Calculated properties

Calculations on trigonal Al₂SmSn₂ (space group P-3m1, no. 164) with GGA-PBEsol yield a ΔE(f → empty bands) in the Hubbard-I limit of 6.0 eV.
With GGA-PBEsol, we obtain for monoclinic ordered SmMg₂.₅Cd₀.₅Ni (space group C2/m, no. 12) a ΔE(f → empty bands) in the Hubbard-I limit of 5.2 eV.
With GGA-PBEsol, we obtain for CaBe2Ge2-type Co₂P₂U a ΔE(f → empty bands) in the Hubbard-I limit of 3.2 eV.
Calculations on orthorhombic BiCSm₃ (space group Cmcm, no. 63) with GGA-PBEsol yield a ΔE(f → empty bands) in the Hubbard-I limit of 5.1 eV.
Calculations on cubic Ca₃CuMgSm (space group F-43m, no. 216) with GGA-PBEsol yield a ΔE(f → empty bands) in the Hubbard-I limit of 5.5 eV.
With GGA-PBEsol, we obtain for Sm3InC (space group Pm-3m) a ΔE(f → empty bands) in the Hubbard-I limit of 5.1 eV.
Calculations on Sm5MgBi3 (space group P63/mcm) with GGA-PBEsol yield a ΔE(f → empty bands) in the Hubbard-I limit of 5.3 eV.
Calculations on monoclinic EuNa₂O₄Sc (space group Cm, no. 8) with GGA-PBEsol yield a ΔE(f → empty bands) in the Hubbard-I limit of 7.8 eV.
With GGA-PBEsol, we obtain for orthorhombic B₄RuU (space group Cmmm, no. 65) a ΔE(f → empty bands) in the Hubbard-I limit of 3.2 eV.
Calculations on EuSeO3 (space group P-1) with GGA-PBEsol yield a ΔE(f → empty bands) in the Hubbard-I limit of 2.5 eV.
Calculations on rhombohedral ordered SmMg₁.₅Cd₀.₅ (space group R-3m, no. 166) with GGA-PBEsol yield a ΔE(f → empty bands) in the Hubbard-I limit of 5.4 eV.
With GGA-PBEsol, we obtain for hexagonal CsHoS₂ (space group P6₃/mmc, no. 194) a ΔE(f → empty bands) in the Hubbard-I limit of 6.3 eV.